Computed values

Crystal; Symmetry; Theory; Remark; E_mix (ref. Mg2CdZnSe4 and Mg2CdZnS4, both I-42m) [meV/atom]
CdMg2S3SeZn; Cm, no. 8; PBEsol+D3; doubtful: it includes the strain energy of another functional's geometry; 3.444
CdMg2S2Se2Zn; C2, no. 5; PBEsol+D3; doubtful: it includes the strain energy of another functional's geometry; 3.105